Calculated properties

HSE06 on r2SCAN geometries predicts that an O atom (bonded to 1 Ga and 3 Zn; 3.31 Å from the defect) at interstitial H (charge +1; as a hydroxyl; nearest metals Zn at 2.5 Å, Zn at 2.5 Å, Zn at 2.5 Å, In at 2.6 Å and Zn at 3.1 Å) in amorphous oxide with a metal composition of In:Ga:Zn = 1:3:6 (remark: such values missed their lab check; a learned potential made the glass) has a ¹⁷O quadrupole coupling constant (C_Q) of 3.37 MHz. r2SCAN predicts that an O atom (bonded to 2 In and 1 Ga at 1.82 to 2.21 Å) in In-Ga-O in the amorphous phase (In:Ga at. ratio 1:1) (pristine structure from quench run 4) (remark: such values missed their lab check; a learned potential made the glass) has a ¹⁷O quadrupole coupling constant (C_Q) of 3.90 MHz and an EFG asymmetry parameter η of 0.32. HSE06 on r2SCAN geometries predicts that an O atom (bonded to 1 In, 1 Ga and 1 Zn; 3.51 Å from the defect) at interstitial H (charge -1; as H on metal; nearest metals Ga at 1.5 Å, Zn at 2.5 Å, In at 2.5 Å, Ga at 3.0 Å and Zn at 3.4 Å) in amorphous oxide with a metal composition of In:Ga:Zn = 1:3:2 (remark: such values missed their lab check; a learned potential made the glass; usually not the lowest form at this charge) has a ¹⁷O quadrupole coupling constant (C_Q) of 4.86 MHz. HSE06 on r2SCAN geometries gives an O atom (bonded to 3 In and 1 Ga; 2.71 Å from the defect) at interstitial H (charge +1; as a hydroxyl; nearest metals In at 2.5 Å, In at 2.7 Å, In at 2.7 Å, Ga at 2.8 Å and Ga at 2.9 Å) in amorphous In-Ga oxide (In:Ga = 3:1) (remark: such values missed their lab check; a learned potential made the glass; includes a lasting rearrangement of the glass) a ¹⁷O quadrupole coupling constant (C_Q) of -2.56 MHz. LAK on r2SCAN geometries predicts that an O atom (neighbours Zn at 1.99 Å (which has 4 O), In at 2.04 Å (4 O), In at 2.10 Å (5 O); 2.31 Å from the defect) at an O vacancy (charge +2; the missing O was bonded to 2 In, 1 Ga and 1 Zn; nearest metals In at 2.3 Å, Zn at 2.4 Å, In at 2.4 Å, Ga at 2.7 Å and Zn at 3.2 Å) in a-InGaZnO₄ obtained at a quenching rate of 3 K ps⁻¹ (remark: such values missed their lab check; a learned potential made the glass) has a ¹⁷O quadrupole coupling constant (C_Q) of 6.43 MHz and an EFG asymmetry parameter η of 0.18. LAK on r2SCAN geometries gives an O atom (bonded to 2 In and 1 Zn; to 3 In and 1 Zn without the defect; 2.44 Å from the defect) at an O vacancy holding one H (charge +1; as H on metal; the missing O was bonded to 2 In and 1 Zn; nearest metals Zn at 1.8 Å, In at 2.1 Å, Zn at 2.7 Å, In at 2.7 Å and Zn at 2.9 Å) in In-Zn-O in the amorphous phase (In:Zn at. ratio 1:3) (remark: such values missed their lab check; a learned potential made the glass; includes a lasting rearrangement of the glass) a ¹⁷O quadrupole coupling constant (C_Q) of 3.44 MHz. LAK on r2SCAN geometries gives an O atom (bonded to 3 Ga; 3.37 Å from the defect) at an O vacancy (charge +2; the missing O was bonded to 3 Ga; nearest metals Ga at 2.4 Å, Ga at 2.5 Å, Ga at 2.6 Å, Ga at 3.5 Å and Ga at 3.5 Å) in Ga₂O₃ in the amorphous phase (remark: such values missed their lab check; a learned potential made the glass; includes a lasting rearrangement of the glass) a ¹⁷O quadrupole coupling constant (C_Q) of -5.68 MHz. LAK on r2SCAN geometries gives an O atom (bonded to 1 In and 3 Zn; 2.74 Å from the defect) at an O vacancy (charge +2; the missing O was bonded to 2 In and 2 Zn; nearest metals In at 2.2 Å, Zn at 2.3 Å, Zn at 2.4 Å, In at 2.6 Å and Zn at 3.4 Å) in In-Zn-O in the amorphous phase (In:Zn at. ratio 1:2) (remark: such values missed their lab check; a learned potential made the glass; includes a lasting rearrangement of the glass) a ¹⁷O quadrupole coupling constant (C_Q) of -2.68 MHz. r2SCAN gives an O atom (bonded to 2 Ga and 1 Zn; 2.63 Å from the defect) at an O vacancy holding one H (charge -1; as H on metal; the missing O was bonded to 3 Ga; nearest metals Ga at 1.8 Å, Ga at 2.4 Å, Ga at 2.5 Å, Ga at 2.6 Å and Zn at 3.0 Å) in Ga-Zn-O in the amorphous phase (Ga:Zn at. ratio 2:1) (remark: such values missed their lab check; a learned potential made the glass; metals trap two of the electrons, and in HSE06 such forms are almost never as stable as charge +1) a ¹⁷O quadrupole coupling constant (C_Q) of 4.88 MHz and an EFG asymmetry parameter η of 0.87. r2SCAN gives an O atom (bonded to 2 In and 2 Ga at 1.83 to 2.24 Å) in In-Ga-O in the amorphous phase (In:Ga at. ratio 1:2) (pristine structure from quench run 2) (remark: such values missed their lab check; a learned potential made the glass) a ¹⁷O quadrupole coupling constant (C_Q) of -2.52 MHz and an EFG asymmetry parameter η of 0.83. LAK on r2SCAN geometries predicts that an O atom (bonded to 4 Zn at 1.95 to 2.02 Å) (the lower in coupling of 2 such) in Ga-Zn-O in the amorphous phase (Ga:Zn at. ratio 1:5) (pristine structure from quench run 1) (remark: such values missed their lab check; a learned potential made the glass) has a ¹⁷O quadrupole coupling constant (C_Q) of 0.88 MHz. LAK on r2SCAN geometries gives an O atom (bonded to 1 In, 1 Ga and 2 Zn; to 1 Ga and 2 Zn without the defect; 3.34 Å from the defect) at interstitial H (charge -1; as a hydroxyl; nearest metals Zn at 2.2 Å, In at 2.5 Å, In at 2.6 Å, Ga at 2.7 Å and Zn at 2.7 Å) in amorphous oxide with a metal composition of In:Ga:Zn = 2:2:1 (remark: such values missed their lab check; a learned potential made the glass; metals trap two of the electrons, and in HSE06 such forms are almost never as stable as charge +1; includes a lasting rearrangement of the glass) a ¹⁷O quadrupole coupling constant (C_Q) of 3.33 MHz. LAK on r2SCAN geometries gives an O atom (bonded to 4 In; 2.95 Å from the defect) at interstitial H (charge -1; as a hydroxyl; nearest metals In at 2.7 Å, In at 2.7 Å, In at 2.8 Å, In at 3.0 Å and In at 3.1 Å) in In₂O₃ in the amorphous phase (remark: such values missed their lab check; a learned potential made the glass; it may ionize in a larger cell; metals trap two of the electrons, and in HSE06 such forms are almost never as stable as charge +1) a ¹⁷O quadrupole coupling constant (C_Q) of -2.58 MHz. LAK on r2SCAN geometries gives an O atom (bonded to 2 Ga and 2 Zn; 3.34 Å from the defect) at interstitial H (charge -1; as H on metal; nearest metals Zn at 1.7 Å, In at 1.9 Å, Zn at 2.3 Å, Zn at 2.9 Å and Ga at 3.1 Å) in amorphous oxide with a metal composition of In:Ga:Zn = 1:1:2 (remark: such values missed their lab check; a learned potential made the glass; usually not the lowest form at this charge; includes a lasting rearrangement of the glass) a ¹⁷O quadrupole coupling constant (C_Q) of 2.47 MHz. HSE06 on r2SCAN geometries gives an O atom (bonded to 1 In and 3 Zn at 1.92 to 2.47 Å) in amorphous In-Ga-Zn oxide (In:Ga:Zn = 5:1:6) (defect-free, quenched sample 3) (remark: such values missed their lab check; a learned potential made the glass) a ¹⁷O quadrupole coupling constant (C_Q) of 3.86 MHz. LAK on r2SCAN geometries predicts that an O atom (bonded to 1 In, 1 Ga and 2 Zn at 1.90 to 2.27 Å) in amorphous In-Ga-Zn oxide (In:Ga:Zn = 4:2:3) (defect-free, quenched sample 3) (remark: such values missed their lab check; a learned potential made the glass) has a ¹⁷O quadrupole coupling constant (C_Q) of 1.74 MHz.